First-principles data

Formula  Symmetry  Theory  Mean interband contribution to Im ε between 800 and 2500 nm  Average C_abs/V of a small sphere in water (λ = 700–1350 nm) [μm² per μm³]  Average C_abs/V of a small sphere in water (λ = 400–700 nm) [μm² per μm³]
cubic LiRu₂As  #225  r2SCAN  8.3  7.8  16.1
tetragonal SrRu₂Sb₂  #139  r2SCAN  16.0  6.6  17.7
cubic PtBe  #198  r2SCAN  36.1  4.7  15.2
layered LiTiO₂  #166  r2SCAN  3.4  31.8  5.0
SrNiIn2  Cmcm  r2SCAN  31.2  7.4  18.3
tetragonal YRu₂Si₂  #139  r2SCAN  22.1  8.4  18.0
Ga3Al5  Cmmm  r2SCAN  53.2  0.7  1.9
ScNi2Si3  I4/mmm  r2SCAN  28.5  6.7  13.2
trigonal Pt₃Al₅Si  #156  r2SCAN  36.3  1.6  41.2
cubic LiHfRh₂  #225  r2SCAN  36.3  3.9  18.9
cubic MgIrBi  #216  r2SCAN  20.7  6.8  22.3
NiAsP  P213  r2SCAN  19.2  1.9  6.8
cubic Sr₃CaPt  #221  r2SCAN  28.7  6.3  51.8
cubic LiPtBi  #216  r2SCAN  17.8  4.4  38.3
orthorhombic Ca₂Pt₂Cd  #71  r2SCAN  16.6  10.0  20.8
tetragonal Y₂MgRu₂  #139  r2SCAN  25.6  6.7  17.4
orthorhombic Sc₂ZrS₄  #65  r2SCAN  4.5  24.9  11.9
Heusler Rh₂HfAl  -  r2SCAN  13.2  6.5  12.6
tetragonal BaAgO₂  #123  r2SCAN  0.3  14.9  26.0
cubic LiCa₂Pt  #225  r2SCAN  27.8  6.8  36.4
tetragonal Na₂Pd  #140  r2SCAN  6.4  10.1  42.4
orthorhombic LuNiSn₄  #65  r2SCAN  48.4  3.6  13.0
tetragonal ScSn  #141  r2SCAN  23.8  6.2  14.1
cubic AgAl  #198  r2SCAN  64.7  2.1  7.3